Calculated properties

Q: What does BEEF-vdW give for LuH2Br (space group R-3m)?
A: The elastic stiffness c13 is 5.03 GPa, the elastic stiffness c33 is 16.92 GPa, the elastic stiffness c44 is 3.89 GPa and the ν_VRH is 0.253.

Task: estimate the DFT-PBEsol result for PdRuSc2 (space group P4/mmm).
Answer: elastic stiffness c13 92.56 GPa, elastic stiffness c33 227.8 GPa, elastic stiffness c44 54.94 GPa, ν_VRH 0.307, longitudinal wave velocity of the polycrystalline aggregate 5.492 km s⁻¹ and transverse sound velocity vt of the polycrystalline aggregate 2.897 km s⁻¹